DFT results

Compound, System, Method, Remark, Nearest-neighbour distance from adsorbate Si to surface Si [angstrom], Maximum Si-H bond length within the adsorbate [angstrom], d_Si–Si of the adsorbed species [angstrom]
SiH3SiHSiH3 on NiSi2(111) with Si termination and an Cl precoverage of 8.7 per nm², 1.15 nm² cell, rev-vdW-DF2, the surface itself rearranges, 2.45, 1.50, 2.36